First-principles data

1. scandium aluminum gallium nitride (Sc8AlGaN10) (R-3m, rhombohedral): SevenNet-l3i5+D3(BJ) (machine-learned potential) bulk modulus 210 GPa
2. Cs3BrI2 (Cmmm), (100) surface, 6.3 Å film: MACE-MPA-0+D3(BJ) (machine-learned potential) surface energy 0.23 J/m2
3. magnesium zinc oxide (MgZn3O4) (Pm-3m, cubic), neutral missing O atom (v_O) (next to 6 Zn), relative to the pure elements, supercell of 32 atoms: r2SCAN meta-GGA (remark: doubtful: it includes the strain energy of another functional's geometry) defect formation energy 4.72 eV
4. Mo (Im-3m), (111) surface, 6.4 Å film: LDA (VWN) (remark: doubtful: it includes the strain energy of another functional's geometry) surface energy 3.60 J/m2; vs lab value: Mo (Im-3m): mean surface energy 2.6 J/m²
5. platinum germanide (Pt3Ge2) (Cmcm, orthorhombic): PW91 density of states within about 0.4 eV of the Fermi level 0.377 states/eV per atom
6. Cs2GeI6(111) slab (Fm-3m, cubic), 19.6-Å-thick slab: HSE06+D3(BJ) calculated smallest direct gap 0.233 eV
7. intermetallic PtNiAl2 (I4/mmm, tetragonal): r2SCAN meta-GGA volume 13.2 Å³/atom
8. palladium platinum selenide (PdPt7Se8) (Pm, monoclinic): DFT-LDA (remark: doubtful: it includes the strain energy of another functional's geometry) energy of formation -0.28 eV/atom
9. BGaAlP3 (Imm2), (010) surface, 7.2 Å film: PBE+D3 electron affinity 4.81 eV
10. Ti2CN (P-3m1): DFT-LDA density of states within about 0.4 eV of the Fermi level 0.279 states/eV per atom
11. Hg2Zn3S4Se (Imm2), (010) surface, 4.0 Å film: DFT-LDA electron affinity 3.76 eV
12. SnGePI, sheet: GGA-PBEsol ionization energy 5.14 eV
13. rock-salt ZrN (Fm-3m), (110) surface, 8.0 Å film: GGA-PBEsol surface energy 2.95 J/m2
14. BiSb3Te6 (Pm, monoclinic): PBE+D3(BJ) volume 32.6 Å³/atom
15. TiTa2Nb2N5 (C2/m), (100) surface, 3.5 Å film: MACE-MPA-0 (machine-learned potential) surface energy 1.78 J/m2
16. niobium iron germanide (NbFe6Ge6) (P6/mmm, hexagonal), (10-11) slab, 3.8-Å-thick slab: GGA-PBE net moment 0.90 μB/atom
17. titanium palladium silicide (TiPdSi2) (Pmc2_1, orthorhombic), (010) slab, 9.6-Å-thick slab: PET-OMat-S (machine-learned potential) surface energy 1.28 J/m2
18. Si5C3Ge2 (Cm), neutral Ge-on-Si antisite (site 3 of 3), 30-atom cell, from the pure elements: r2SCAN meta-GGA (remark: doubtful: it includes the strain energy of another functional's geometry) defect formation energy 0.74 eV
19. B20 AlPt, Pb substitutional on Al (Pb_Al), 1 in every 16 substituted: r²SCAN+rVV10 density of states within about 0.4 eV of the Fermi level 0.118 states/eV per atom
20. tungsten ruthenium oxide (WRuO4), film, in (100) orientation,, ~10 Å slab cut parallel to {110} of the tetragonal parent structure, with S occupying the outermost O sites: GGA-PBE work function 4.85 eV
21. zirconium tungsten carbide (ZrWC2) (P-6m2, hexagonal), (11-20) slab, 9.1-Å-thick slab: GGA-PBEsol work function 3.42 eV
22. indium aluminum nitride (InAl3N4) (P3m1, trigonal), neutral missing In atom (v_In), 32-site supercell: r2SCAN meta-GGA (remark: doubtful) calculated widest gap near the Fermi level 0.567 eV
23. C6HfSi3Ti2 (P31m, trigonal), B substitutional on C (B_C) (next to 3 Si and 1 Ti), with 5.56% boron: GGA-PBE net spin moment of the cell 1 μB, largest spin moment on one atom 0.191 μB
24. BiSbSnTe4 (R-3m, rhombohedral): optB86b-vdW mean electron mass 0.13 m_e